First-principles data

MACE-MPA-0 (machine-learned potential) run on orthorhombic ZnSiN2 (space group Pna21) finished: enthalpy of formation = -0.84 eV per atom
r2SCAN+D3(BJ) run on Mo2S3Se (space group P21/m), Te atom occupying a Se lattice site (TeSe), 1/4 substitution finished: a-axis lattice constant = 5.559 Å, unit-cell parameter b = 3.214 Å, unit-cell edge length c = 12.71 Å, mean dopant–neighbour distance over the 3 closest atoms = 2.693 Å, lattice volume change on a per-atom basis = 2.017 %
PET-OMAD-S (machine-learned potential) run on Cd3ZnS2Se2(0 1 0) surface (space group Cm), 8.3 Å thick finished: surface formation energy = 0.33 J/m2
PBEsol run on Mg4SSe2Te (space group Cm), neutral interstitial Li (Li_i), 32 atoms per supercell, pure elements as reference (remark: doubtful) finished: ΔE_f = 0.38 eV
PBEsol run on L12 Pt3Pb (space group Pm-3m), Al atom occupying a Pb lattice site (AlPb), 1/8 substitution finished: substitutional energy = -2.49 eV
r2SCAN+rVV10 run on oP10-iron tetraboride(0 1 0) surface, 10.5 Å thick (remark: doubtful: it includes the strain energy of another functional's geometry) finished: surface formation energy = 4.01 J/m2
PBEsol run on TiTaRu2(1 1 0) surface (space group P4/mmm), 8.7 Å thick (remark: doubtful) finished: density of electronic states g(E) within roughly 0.2 eV on either side of the Fermi level = 0.723 states/eV per atom
vdW-DF-cx run on tetragonal zirconia (remark: doubtful: it includes the strain energy of another functional's geometry) finished: enthalpy of formation = -3.62 eV per atom [experimental value: ZrO2 (phase not stated): formation enthalpy -1097 kJ/mol (298 K)]
PBEsol run on TaNSe (space group P21/c), (010) surface, 8.6 Å film finished: ionization potential = 5.94 eV
PBE run on In5AlN6 (space group P3m1), S atom occupying a N lattice site (SN) (site 4 of 6), 1/24 substitution (remark: doubtful) finished: substitutional energy = 0.04 eV
PBE run on B2 cobalt aluminide(1 1 0) surface (space group Pm-3m), 16.1 Å thick finished: surface formation energy = 2.12 J/m2
MACE-MPA-0+D3(BJ) (machine-learned potential) run on Sb2SSeTe (space group R3m) finished: C44 = 26.49 GPa, Poisson's ratio (Hill) = 0.315
r2SCAN run on MnP-type chromium phosphide(1 0 0) surface, 8.0 Å thick finished: net spin moment = 0.75 Bohr magnetons per atom
LDA run on Ga2AlAsSb2 (space group F222) finished: density of electronic states g(E) within roughly 0.4 eV on either side of the Fermi level = 0.373 states/eV per atom
PBEsol run on IrCoGe2(1 0 0) surface (space group P21), 4.7 Å thick finished: surface formation energy = 1.33 J/m2
PBEsol run on 2H-aluminum phosphide(10-10) surface, 6.7 Å thick finished: ionization potential = 5.77 eV
PW91 run on Mg2Zn2Te3Se (space group R3m) (remark: doubtful: it includes the strain energy of another functional's geometry) finished: enthalpy of mixing ΔH_mix from the R3m end members MgZnSe2 and MgZnTe2 = 42.52 meV atom⁻¹
PBE run on TaWN2 (space group Pmm2), F atom occupying a N lattice site (FN) (next to 4 Ta and 2 W), 12.5% F-doped finished: density of electronic states g(E) within roughly 0.4 eV on either side of the Fermi level = 0.384 states/eV per atom
HSE03 run on K2MgMnF6 (space group C2/m) finished: calculated band gap = 5.06 eV
MACE-MPA-0 (machine-learned potential) run on PtNiTe2 (space group R3m) finished: G_VRH = 10.50 GPa, modulus of elasticity (Hill average) = 29.03 GPa, C11 = 86.55 GPa, C12 = 62.09 GPa, C13 = 28.13 GPa, C33 = 33.93 GPa
PET-OMat-S (machine-learned potential) run on Co6MoSi6 (space group P6/mmm) (remark: without LO-TO splitting) finished: ω_max(Γ) = 494 cm^-1
PET-OMat-S (machine-learned potential) run on SbAs3 (space group R3m) finished: enthalpy of formation = 0.01 eV per atom
PBE run on MgZnTe2 (space group Pmc21) finished: a-axis lattice constant = 4.469 Å, unit-cell parameter b = 7.791 Å, unit-cell edge length c = 7.352 Å, D_calc = 4.474 g/cm³, ⟨d_NN⟩ = 2.713 Å, minimum atomic pair distance r_min = 2.677 Å
PBEsol run on In2SeS(1 0 0) surface (space group Pmn21), 4.0 Å thick finished: calculated band gap = 1.22 eV